Computed values

| formula | symmetry | method | lattice constant a [Å] | lattice constant c [Å] |
|---|---|---|---|---|
| trigonal InGaAsSb | P3m1, #156 | DFT (PBEsol) | 4.303 | 7.093 |